Compound & Symmetry & Case & Method & Remark & Substitution energy [eV] \\
\hline
yttrium oxyorthogermanate & C2/c & C substitutional on O (site 5 of 5), site fraction 1/20 & BEEF-vdW & doubtful: it includes the strain energy of another functional's geometry & 7.97 \\